First-principles data

LDA gives spinel magnesium thioindate a formation energy of -0.94 eV/atom.
PBE predicts that InGaAs2 [P3m1] has a formation energy of -0.26 eV/atom.
PBE+D3(BJ) predicts that MoReS<sub>2</sub>Se<sub>2</sub> [Cm] has a formation energy of -0.56 eV/atom.
PBEsol gives PbAg2SiS4 [Aem2, no. 39] a formation energy of -0.30 eV/atom.